Calculated properties

We ran a mean-field microkinetic model on RPBE//rev-vdW-DF2 (worse than guessing on published processes) on thermal ALD of Mo on Mo(110) from MoCp2Cl2, then O2, then H2 (doses: 10 Pa for 2 s then 100 Pa for 10 s then 100 Pa for 10 s, with 5 s purges) (remark: this model missed its lab check; the precursor already loosens a ligand as it lands; the model has no sink for the precursor's carbon, so any that stays limits growth; saturation is unsure, as dense layers rebuild the surface; no growth of Mo; that may be false, as this functional puts deposition too far uphill) and found that its net areal density of Mo atoms added per cycle at 400 °C is 0.00 atoms/nm².